Compound, Space group, Case, Method, Remark, Result
Ta self-diffusion along the Σ7 (321)[-111] symmetric tilt grain boundary in bcc Ta, -, -, RPBE, "the same calculation in r2SCAN missed its lab check; metastable, as the host can rebuild around the defect; may depend on the cell's width", activation energy in the easiest direction minus the bulk value -1.55 eV
cubic AlSb, "F-43m, #216", "sheared along [1-10] on (111), cell otherwise free to relax", DFT (PBEsol), the same calculation in r2SCAN missed its lab check, theoretical shear strength at the first true-stress peak 3.79 GPa
Wulff shape of non-polar orthorhombic (Pbcn) Hf0.5Zr0.5O2, -, "with water at a chemical potential of -1.0 eV from a free molecule's energy at 0 K, built from the faces (001), (010), (011), (100), (101), (110), (111)", r2SCAN+rVV10, not checked against measurements, proportion of the surface exposed as (110) faces 35 %; proportion of the surface exposed as (111) faces 29 %; proportion of the surface exposed as (010) faces 4 %; proportion of the surface exposed as (100) faces 4 %; proportion of the surface exposed as (011) faces 7 %
amorphous In-Ga-O with In:Ga = 1:2, -, "In atom (bonded to 4 O; to 5 O without the defect; 3.68 Å from the defect) at an O vacancy (charge 0; the missing O was bonded to 3 Ga; nearest metals Ga at 1.4 Å, Ga at 1.6 Å, Ga at 2.3 Å, In at 3.2 Å and In at 3.7 Å)", r2SCAN meta-GGA, not checked against measurements; a learned potential made the glass; includes a lasting rearrangement of the glass; with the core hole its sign may differ, "initial-state contribution to the In 1s binding energy shift from the average over In atoms in the defect-free film 0.30 eV; In 1s binding energy shift in the initial-state approximation, relative to the same atom without the defect 0.35 eV"
amorphous In-Zn-O with In:Zn = 2:1, -, "O atom (bonded to 2 In and 2 Zn at 1.98 to 2.27 Å), pristine structure from quench run 4", HSE06 on r2SCAN geometries, "such values missed their lab check; a learned potential made the glass; the sign means little, as η is near 1", oxygen-17 quadrupolar coupling C_Q -2.77 MHz
cubic MgO, "Fm-3m, #225", "substitutional Sc on the Mg site next to substitutional Sc on the Mg site (ScMg–ScMg), charge 0, spin 1, about D2h symmetry, nucleus: O with 6 Mg at 2.08 to 2.11 Å, 4.7 Å from the atom with the most spin, mean of 2 alike", r2SCAN on HSE06 geometries, in a test radical the isotropic part was over 25% off the all-electron value, ¹⁷O isotropic hyperfine coupling constant -1.24 MHz; ¹⁷O dipolar hyperfine coupling T (A∥ = a_iso + 2T) -0.14 MHz
Mg_Hf defect near the interface between amorphous HfO2 and the amorphous InGaZn4O7 beneath it, -, "distance to interface 1 = 0.7 Å, in a-HfO2, O coordination number 5", HSE06 hybrid DFT, one site in one model; involves a charge at which the stack's own anions bond to each other; not converged with the cell's size; this method missed its lab check, "disproportionation energy U_eff for 2 D^q → D^(q+1) + D^(q−1), q = +1 -0.53 eV; disproportionation energy U_eff for 2 D^q → D^(q+1) + D^(q−1), q = -1 -0.37 eV"
"bare tetragonal SrTiO3(001), TiO2-ended", -, "ordered monolayer of the phosphonic acid C10H6F17O3P (R-PO(OH)2 → RPO3H* + H*, R = 1H,1H,2H,2H-perfluorodecyl, H* on a surface anion), 2-molecule cell, 2.2 molecules/nm²", BEEF-vdW on rev-vdW-DF2 geometries, this kind of calculation missed its lab check; such changes were mostly too negative, "work function shift relative to the uncoated surface, from the vacuum potential step in the absence of band bending 0.03 eV"
clean rutile GeO2(110), -, "ordered monolayer of the alcohol C8H18O (R-OH → RO* + H*, R = octyl, H* on a surface anion), 1-molecule cell, 2.8 molecules/nm²", rev-vdW-DF2, this kind of calculation missed its lab check; sensitive to the slab's thickness; such tilts were far too large, θ_tilt of the chains (vs surface normal) 60 degrees
"surface reaction SiH3N(CH3)2* → SiH2N(CH3)2* + H* on NiSi (111), Ni/Si-terminated, carrying 1.9 EtCp per nm² beforehand", -, simulation cell of 1.54 nm² in the surface plane, rev-vdW-DF2, this method missed its lab check on clean surfaces' barriers; the saddle has no imaginary mode on a rigid slab; the saddle is mainly another motion than the bond's breaking; the clean surface's cell may differ in width; the clean surface's value is doubtful, ΔETS relative to the clean surface (gas-phase reference for both) 0.50 eV
gaseous Ga(NH2)3, -, name: triamidogallium, binary-encounter-Bethe (BEB) theory on G0W0 levels//ωB97X-D3(BJ), not checked against measurements, total electron impact ionisation cross-section at 70 eV 11.4 Å²; total electron impact ionisation cross-section at 100 eV 11.3 Å²; total electron impact ionisation cross-section at 200 eV 9.39 Å²; total electron impact ionisation cross-section at 500 eV 5.87 Å²; total electron impact ionisation cross-section at 1000 eV 3.69 Å²
unpassivated GaP(110) surface, -, "etch step PF3(g) → F (on 1 Ga) + PF2 (on 1 P) (PF3 breaking its P-F bond), lateral cell area of 1.25 nm²", r2SCAN+rVV10, -, ZPVE correction to the activation barrier from the adsorbed state -0.04 eV; difference in zero-point vibrational energy between the transition state and the separated reactants 0.00 eV; ΔZPE_ads (before reaction) 0.04 eV; ZPVE correction to ΔE_rxn (product relative to separated reactants) 0.00 eV